Calculated properties

[r2SCAN+D3(BJ)] Cd₄I₃Br₃Cl₂, nanosheet (remark: doubtful: it includes the strain energy of another functional's geometry): E_mix (reference: Cd₂I₃Cl and Cd₂Br₃Cl sheets of the same type) = 1.024 meV/atom
[DFT-PBE] Cd2I2BrCl, sheet (remark: doubtful: the cell and its end members may not have kept one structure): E_mix (reference: Cd₂I₃Cl and Cd₂Br₃Cl sheets of the same type) = -0.024 meV/atom